First-principles data

1. [Ce(C6H12NO4)(H2O)4]2+ cation in aqueous media, dodecahedral, doublet, ligand bound by 2 alcohol OH, 1 amine N and 1 carboxyl O, protonated at coordinated alcohol O ×2; ligand, in any protonation state: bicinate: B3LYP-D4/C-PCM with 12 explicit outer waters average Ce–O bond distance for coordinated carboxy groups 2.442 Å, mean d(Ce–OH, alcohol) 2.561 Å, average distance from cerium to the coordinated amino nitrogen 2.792 Å, d_avg(Ce–OH₂) 2.570 Å, number of hydrogen bonds accepted from the solute by outer-shell water molecules 10, total number of HBs accepted from the outer solvating waters 4
2. amorphous In-Ga-O with In:Ga = 1:1, O atom (bonded to 2 In and 2 Ga; to 1 In and 2 Ga without the defect; 3.43 Å from the defect) at interstitial H (charge -1; as a hydroxyl; nearest metals Ga at 2.3 Å, Ga at 2.6 Å, In at 2.6 Å, In at 2.9 Å and Ga at 3.1 Å): LAK on r2SCAN geometries (remark: such values missed their lab check; a learned potential made the glass; metals trap two of the electrons, and in HSE06 such forms are almost never as stable as charge +1; includes a lasting rearrangement of the glass; the sign means little, as η is near 1) ¹⁷O C_Q -4.01 MHz
3. Ge(110) with a single hydrogen atom chemisorbed on each first-layer germanium atom, etch step (*Ge)(*GeH)GeF2 + H2O(g) → (*GeH)GeF2(OH) + *GeH (H2O breaking the Ge-Ge back bond; once the site has reacted with 1 HF), 1.36 nm² cell: r2SCAN+rVV10 (remark: its k-points omit Γ, so the gap may be too wide) E_HOMO − E_vac of the slab before reaction -5.24 eV, LUMO level of the slab before the etch step (E_vac = 0) -3.19 eV
4. 4H-silicon carbide, defect pair of a F interstitial defect and S substituting for C, 4H polytype, charge +1, Cs symmetry: PBEsol at r2SCAN's lattice (remark: further local modes may be missing) average distance between the defect F atom and 3 neighboring Si atoms 1.937 Å
5. amorphous phase of In-Ga-Zn-O with 1:2:1 cation stoichiometry, Zn atom (neighbours O at 1.93, 1.94, 1.95 and 1.97 Å; nearest metal Ga at 3.10 Å), defect-free, quenched sample 6: HSE06 ΔSCF on r2SCAN geometries (remark: not checked against measurements; a learned potential made the glass) Zn 2p binding energy relative to the average for zinc in the defect-free film -0.45 eV
6. amorphous In-Ga oxide (In:Ga = 1:5), O atom (bonded to 1 In and 2 Ga at 1.88 to 2.17 Å), defect-free, quenched sample 8: DFT-r2SCAN (remark: such values missed their lab check; a learned potential made the glass; the sign means little, as η is near 1) ¹⁷O C_Q -3.00 MHz, electric-field-gradient (EFG) asymmetry η 0.94
7. hydroxylated hexagonal La2O3(0001) surface at a coverage of 10.0 OH nm⁻², surface O atom (bonded to H and La, and to Hf of the adsorbate; donating an H bond to O; 0.2 Å above the adsorbate-free surface's top heavy atom) beside the adsorbed product of the step O-Hf(C5H5)(NMe2)2* + H2O → O-Hf(C5H5)(NMe2)(OH)* + HNMe2 (earlier: HfCp(NMe2)3 binds at O-H and loses NMe2 as HNMe2), coverage 0.83 per nm²: PBEsol ΔSCF on r2SCAN+rVV10 geometries (remark: its lab check passed, but had no case like this; one of several forms of this termination; the surface is metastable, as it has a lower form; the product may have lower forms; a little less sure, as it converged slowly) O 1s BE (vs. E_vac of the adsorbate-free surface, one-point calibration to experiment) 534.47 eV
8. P at the Σ13 (510)[001] symmetric tilt grain boundary in fcc Cu, 1.02 solute atoms per nm²: DFT-r2SCAN (remark: this method missed its lab check) E_seg at the most stable site (reference: most stable site in bulk Cu, negative = bound) -0.81 eV
9. ligand redistribution TaBr5(g) + SiH(CH3)3(g) → TaHBr4(g) + SiBr(CH3)3(g): PW6B95-D3(BJ)//ωB97X-D3(BJ) (remark: not checked against measurements) 298 K activation enthalpy for the singlet channel measured from the separated-reactant asymptote 36.3 kJ/mol
10. hydrogen-passivated Si(100)-2×1 surface with a single H on every dimer atom, Cl atom (bonded to Mo, and to Si of the surface) of intact adsorbed MoOCl4, coverage 0.85 per nm²: r2SCAN ΔSCF on r2SCAN+rVV10 geometries (remark: not checked against measurements; partly dissociated, with a bond stretched by over 18%; at best metastable, as a reacted form is lower; a bond of the surface opens) Cl 2p3/2 XPS chemical shift referenced to the Cl atom bonded to Mo in the free MoOCl4 molecule -1.55 eV, Cl 2p3/2 binding-energy shift excluding final-state relaxation, relative to Cl bound to Mo in gaseous MoOCl4 -0.25 eV, core-hole screening part of the Cl 2p3/2 CLS relative to Cl bonded to Mo in an isolated MoOCl4 molecule -1.30 eV
11. orthorhombic hafnium disilicide (Cmcm, No. 63), suspended (001)-oriented film, 0.73 nm in thickness,, 4 atomic layers, 300 K, current along [1-10]: DFT-r2SCAN (remark: not checked against measurements) Sharvin conductance per unit width 4.77 G₀/nm, ballistic Landauer conductance per cross-sectional area G/A 0.508 ×10¹⁵ S/m², ballistic conductance per unit area relative to bulk 2.09, ratio of electrical conductivity to that of the bulk for a common constant relaxation time 2.72
12. the fourth transition state in the aqueous cleavage of the Si-N bond of Si(NH2)2(OH)-NHSiH3 (a cluster model of silicon nitride) by HF, 4 further explicit waters, etchant at 1 mol/L, associative path; at this point: Si-N breaks: ωB97M-V/SMD//B3LYP-D4 WBI of the Si–N bond to the leaving group 0.10, intrinsic atomic orbital partial charge on the central silicon atom 1.85 e, intrinsic atomic orbital (IAO) charge of the departing nitrogen -1.01 e